Calculated properties

Formula, Symmetry, Method, Volume [Å³/atom]
Cs₂AmBr₅, Pnma, r²SCAN+rVV10, 39
Y₄PdSn₃, Pmm2, DFT-r2SCAN, 26
FeRh₅Cu₂, I4/mmm, DFT-r2SCAN, 13
Pa(BH₄)₃, Fm3̄c, DFT-r2SCAN, 12
Sc₄ZrCo, C2/m, DFT-r2SCAN, 21
La₈As₄Se₃, C2/m, r²SCAN+rVV10, 30
sulvanite-type copper tantalum selenide, -, DFT-r2SCAN, 23
C₁₂H₁₀Cl₂N₆S₂Zn, C2/c, r²SCAN+rVV10, 11
CaNbO₃, R3̄c, DFT-r2SCAN, 12
ScAl, Pbcm, DFT-r2SCAN, 20
K₃SrNp₂O₉, P3m1, r²SCAN+U, 16
LiPtBi₂, P3̄m1, DFT-r2SCAN, 23
CeMn₂Al₁₀, Cmcm, DFT-r2SCAN, 16
Mg14TiCu, P-6m2, DFT-r2SCAN, 21
CaCu₂Sb₂, I4/mmm, DFT-r2SCAN, 22
Sr₂MgZn₃, Fmmm, DFT-r2SCAN, 27
BaSr2CaCu, P4/mmm, DFT-r2SCAN, 47
La6Cu2Zn, Immm, DFT-r2SCAN, 30
Li₂CaCeTe₄, P2/m, r²SCAN+rVV10, 29
CuAg₇, P4/mmm, DFT-r2SCAN, 17
Li₂PuPN, I4/mcm, DFT-r2SCAN, 15
Ba₃Pd₄Sb₄, Pmmm, r²SCAN+rVV10, 27
Rb2SmAcTe4, P2/m, r²SCAN+rVV10, 40
Sc₂NbZn₆, P6/mmm, DFT-r2SCAN, 16
Ca₃Ni₂Zn₂Sb₄, P3̄m1, DFT-r2SCAN, 24
NaBaH, P4/nmm, r²SCAN+rVV10, 34
SrLa₂Ir, R3̄m, DFT-r2SCAN, 41
Ag₃Al, Pmmn, DFT-r2SCAN, 17
AgCoO₃, P1̄, r²SCAN+U, 11
ScTiW2C3, Cm, DFT-r2SCAN, 12
BaLaPd₂Ga₂, P3̄m1, DFT-r2SCAN, 25
AgRe2O2F6, C2/m, DFT-r2SCAN, 14